First-principles data

crystal & space group & case & method & median mean free path of heat-carrying phonons [nm] & median group velocity of heat-carrying phonons [km s⁻¹] & median lifetime of the phonons responsible for heat conduction [ps] \\
\hline
Li$_{2}$ZnSiO$_{4}$ (lithium zinc silicate) & Pmn2$_{1}$, No. 31 & at a temperature of 600 K & DFT (r2SCAN) & 37 & 3.4 & 9.2 \\